DFT results

formula  case  method  remark  ¹⁷O quadrupole coupling constant (C_Q) [MHz]  η (EFG)
non-crystalline InGaZnO4  O atom (bonded to 1 In, 1 Ga and 2 Zn at 1.84 to 2.30 Å), defect-free, quenched sample 1  DFT (r2SCAN)  such values missed their lab check; a learned potential made the glass  -3.56  0.49